Calculated properties

PET-OMat-S (machine-learned potential) run on Sc3RhGa2 [P4/mmm], neutral Sc-on-Rh antisite defect, 24-atom supercell, elemental reference states (remark: doubtful: it relaxed to a cell whose proportions differ from the given one's by over 8%) finished: formation energy = 2.84 eV
DFT (PBEsol) run on Mn3ZnF8 [C222], neutral F vacancy (site 1 of 3), 36-atom cell, from the pure elements (remark: not the ground state) finished: formation energy = 5.06 eV
hybrid DFT (HSE06) run on Zr3Fe2Rh [P4/mmm], neutral Rh vacancy, 24-atom supercell, elemental reference states (remark: doubtful: it includes the strain energy of another functional's geometry) finished: formation energy = 2.73 eV
DFT (PBEsol) run on Ag5Ge2O6 [P-31m], neutral Ge-on-Ag antisite defect (10-fold site), 39-atom supercell, elemental reference states finished: formation energy = -0.61 eV
DFT (r2SCAN) run on Rb2TaSCl5 [I4mm], neutral Cl vacancy (5-fold site), 36-atom supercell, elemental reference states finished: formation energy = 2.73 eV
vdW-DF3-opt1 run on Au4Cu [I4/mmm], neutral Au vacancy (next to 8 Au and 4 Cu), 25-atom host supercell, Au-rich regime (remark: doubtful: it includes the strain energy of another functional's geometry) finished: formation energy = 1.07 eV
rev-vdW-DF2 run on AuInTe2 [Pbcn], neutral Li interstitial, 32-atom cell, from the pure elements (remark: doubtful: it includes the strain energy of another functional's geometry) finished: formation energy = -0.68 eV
optPBE-vdW run on Ga4Al4P5As3 [Pmm2], neutral P interstitial, 32-atom cell, from the pure elements (remark: doubtful: it includes the strain energy of another functional's geometry) finished: formation energy = 3.48 eV